Calculated properties

Calculations on Zn2TeSe [I-42d] with a thermal average over PBEsol's bands (fitted to HSE06's) yield a conduction-band conductivity mass m*σ based on HSE06 band energies of 0.131 mₑ.
Calculations on MgZn3Te4 [I-42m] with a thermal average over PBEsol's bands (fitted to HSE06's, with spin-orbit coupling) yield a conduction-band conductivity mass m*σ based on HSE06 band energies of 0.145 mₑ.